{"formula": "C₆H₄FeN₃O₄S", "sg": "P1̄", "xc": "hybrid DFT (HSE06)", "calculated Eg^dir [eV]": 2.59}
{"formula": "C₈H₄F₄N₂O", "sg": "P1̄", "xc": "hybrid DFT (HSE06)", "calculated Eg^dir [eV]": 4.83, "calculated band gap with SOC [eV]": 4.59}
{"formula": "ScO₂ (scandium dioxide)", "sg": "C2/m", "xc": "hybrid DFT (HSE06)", "calculated Eg^dir [eV]": 5.47, "calculated band gap with SOC [eV]": 5.31}
{"formula": "Cs₂CaPuI₆", "sg": "Fm3̄m", "xc": "hybrid DFT (HSE06)", "calculated Eg^dir [eV]": 1.61}
{"formula": "NpTiCl₆", "sg": "C2/m", "xc": "hybrid DFT (HSE06)", "calculated Eg^dir [eV]": 2.14}
{"formula": "CeSmO₂Cl₂", "sg": "P4mm", "xc": "hybrid DFT (HSE06)", "remark": "4f levels left out", "calculated Eg^dir [eV]": 3.43}
{"formula": "In2GaNpBr6", "sg": "R3", "xc": "r2SCAN+rVV10", "calculated Eg^dir [eV]": 1.89, "calculated band gap with SOC [eV]": 1.79}
{"formula": "Ba₂CePaS₆", "sg": "P2₁/c", "xc": "hybrid DFT (HSE06)", "calculated Eg^dir [eV]": 2.93}
{"formula": "Sr₂AgNpO₆", "sg": "C2/m", "xc": "hybrid DFT (HSE06)", "calculated Eg^dir [eV]": 2.05}
{"formula": "K₃SrIn₃I₈", "sg": "R3̄m", "xc": "r2SCAN+rVV10", "calculated Eg^dir [eV]": 3.09, "calculated band gap with SOC [eV]": 2.91}
{"formula": "Tl₂CrBr₄", "sg": "I4/mmm", "xc": "hybrid DFT (HSE06)", "calculated Eg^dir [eV]": 1.28}
{"formula": "Ag₂TcBr₆", "sg": "R3̄", "xc": "hybrid DFT (HSE06)", "calculated Eg^dir [eV]": 2.09}
{"formula": "TlPdPaS₃", "sg": "Cmcm", "xc": "hybrid DFT (HSE06)", "calculated Eg^dir [eV]": 1.53, "calculated band gap with SOC [eV]": 1.09, "calculated minimum vertical band gap in the presence of SOC [eV]": 1.34}
{"formula": "Sr₂MnHfSe₅", "sg": "Cmc2₁", "xc": "hybrid DFT (HSE06)", "calculated Eg^dir [eV]": 1.50, "calculated band gap with SOC [eV]": 1.36}
{"formula": "Tl3Zn2CrF9", "sg": "C2/m", "xc": "r2SCAN+U", "calculated Eg^dir [eV]": 1.72, "calculated band gap with SOC [eV]": 1.42}
{"formula": "Ba(BF₄)F", "sg": "Pmn2₁", "xc": "hybrid DFT (HSE06)", "calculated Eg^dir [eV]": 10.04, "calculated band gap with SOC [eV]": 10.00}